formula  symmetry  system  functional  result
Ru5Rh3Co4  P3m1  Cu substituting for Co (next to 6 Co, 3 Rh and 3 Ru), 6.25% Cu  DFT-PBEsol  a 2.650 Å; lattice parameter c 24.79 Å; average of the 12 shortest interatomic distances from the doping site 2.611 Å; ΔV<sub>atom</sub>/V<sub>atom</sub> 0.251 %
Rb<sub>2</sub>CN<sub>2</sub>  No. 12  substitutional B impurity at the C site (B<sub>C</sub>), site fraction 1/7  DFT-HSE06  a 6.115 Å; lattice parameter b 6.032 Å; lattice parameter c 6.092 Å; average of the 2 shortest interatomic distances from the doping site 1.333 Å; ΔV<sub>atom</sub>/V<sub>atom</sub> 0.760 %
Sc<sub>2</sub>SbSe  No. 187  substitutional As impurity at the Sb site (As<sub>Sb</sub>), site fraction 1/12  DFT-r2SCAN  a 4.002 Å; lattice parameter c 6.698 Å; average of the 6 shortest interatomic distances from the doping site 2.757 Å; ΔV<sub>atom</sub>/V<sub>atom</sub> -0.794 %
Cs2GeAs2  Ibam  -  DFT-HSE06  a 7.723 Å; lattice parameter b 14.68 Å; lattice parameter c 6.651 Å
GdAgSi  No. 189  -  DFT-PBEsol  a 6.986 Å; lattice parameter c 4.187 Å
Ti<sub>2</sub>Ru<sub>3</sub>Ni<sub>2</sub>Al<sub>3</sub>  No. 12  -  DFT-r2SCAN  a 12.39 Å; lattice parameter b 4.244 Å; lattice parameter c 5.198 Å; mass density 7.511 g/cm3; ⟨d<sub>NN</sub>⟩ 2.535 Å; conventional unit cell angle β 105.0 deg
PbCd<sub>2</sub>Hg<sub>2</sub>Se<sub>5</sub>  No. 1  -  DFT-PBEsol  a 4.359 Å; lattice parameter b 6.175 Å; lattice parameter c 11.80 Å
Y<sub>3</sub>Si<sub>2</sub>  No. 127  -  DFT-r2SCAN  a 7.496 Å; lattice parameter c 4.244 Å
La<sub>2</sub>Cd<sub>2</sub>PSbO<sub>2</sub>  No. 99  substitutional Sn impurity at the Sb site (Sn<sub>Sb</sub>), site fraction 1/4  DFT-r2SCAN  a 4.245 Å; lattice parameter c 9.572 Å; average of the 4 shortest interatomic distances from the doping site 2.894 Å; ΔV<sub>atom</sub>/V<sub>atom</sub> 0.206 %
CoS2Cl2  C2/m  N substituting for S (3-fold site), 1 in 12  DFT-r2SCAN  a 5.880 Å; lattice parameter b 10.04 Å; lattice parameter c 7.333 Å; average of the 3 shortest interatomic distances from the doping site 1.796 Å; ΔV<sub>atom</sub>/V<sub>atom</sub> -2.639 %
CaLa2In  P4/mmm  -  DFT-r2SCAN  a 5.107 Å; lattice parameter c 5.067 Å
InAl<sub>5</sub>As<sub>3</sub>Sb<sub>3</sub>  No. 156  -  DFT-r2SCAN  a 4.246 Å; lattice parameter c 20.81 Å